Calculated properties

At the DFT (r2SCAN) level, CrNdOSe2 (space group C2/m) (at T = 600 K) shows a phonon thermal conductivity of 3.2 W m⁻¹ K⁻¹, a lattice contribution to thermal conductivity in the isotopically pure limit of 3.2 W m⁻¹ K⁻¹, a κph with boundary scattering for 100 nm grains of 2.6 W m⁻¹ K⁻¹, a phonon thermal diffusivity of 1.5 mm²/s, a constant-volume heat capacity of 2.17 MJ/(m³ K) and an anharmonic phonon linewidth as a percentage of phonon frequency (weighted by heat capacity) of 2.0.